DFT results

At the r2SCAN+U level, Eu1 F6 Mo1 (space group R-3) shows an ε1 at 633 nm of 2.1 and a dielectric loss factor ε″ at 633 nm wavelength of 0.00.
At the DFT-r2SCAN level, Ag1 Pd2 Sn8 (space group C2/m) shows an ε1 at 633 nm of -18 and a dielectric loss factor ε″ at 633 nm wavelength of 26.